DFT results

Crystal; Space group; Case; Functional; Result
MgInS2I; P2/m; -; PBEsol; formation energy -0.73 eV/atom
HfSnSe4; -; ultrathin sheet; HSE06; theoretical band gap 0.00 eV